Simulation summary

| crystal | space group | system | method | workfunction [eV] |
|---|---|---|---|---|
| (111)-oriented La3ZrPd12 surface | No. 229 | - | DFT (r2SCAN) | 3.79 |
| (130)-oriented Sc2Ni2Zn surface | No. 83 | treated as non-magnetic | DFT (r2SCAN) | 3.63 |
| (130)-oriented YNiIn2 surface | No. 63 | treated as non-magnetic | DFT (r2SCAN) | 3.79 |
| (2-1-11)-oriented MoAlSi surface | No. 153 | - | DFT (r2SCAN) | 4.50 |
| CaPtIn2 | Cmcm | (130) surface | DFT (r2SCAN) | 3.76 |
| (10-2)-oriented Sc3ReO surface | No. 12 | - | DFT (r2SCAN) | 3.07 |
| Rh2TeO6 | P42/mnm | (110) surface | r²SCAN+U | 6.21 |
| (010)-oriented Ti3GaC surface | No. 63 | - | DFT (r2SCAN) | 4.13 |